First-principles data

Q: What does RPBE on r2SCAN+rVV10 geometries give for a polar Pca2_1 HfO2(001) slab between the (110) faces of two tungsten electrodes shorted together (8 cation planes thick, bcc W strained to fit the film, abrupt single-domain model, polarization counted from cubic fluorite, with 1/2 O added and 1/2 H added for each outermost cation at its top interface) (remark: not checked against measurements; such voltages were far off in lab checks, mostly with the wrong sign)?
A: The built-in voltage (top electron barrier minus bottom, at zero displacement field) is -0.02 V.